{"compound": "aqueous etching of the Si-P bond in a SiF3-PH2 cluster modelling P-doped silicon by anionic HF2⁻", "system": "3 further explicit waters, etchant at 1 mol/L, associative path", "method": "ωB97M-V/SMD//B3LYP-D4", "remark": "this method missed its lab check; the change with temperature is unreliable; rough, as its top isn't a saddle", "Gibbs free energy barrier at 80 °C (largest rise from the reactants or any preceding minimum) [kJ/mol]": 42.1, "log10 of the reaction rate per bond in 1/s from the Eyring equation at 80 °C with 1 M etchant": 6.6}